Computed values

Compound	Symmetry	Case	Theory	Remark	Formation energy [eV]
Br₄CdNa₂	Cmmm	V(Br)[0] (4-fold site), supercell size: 28 atoms, reference: pure elements	hybrid DFT (HSE06)	doubtful: it includes the strain energy of another functional's geometry	3.58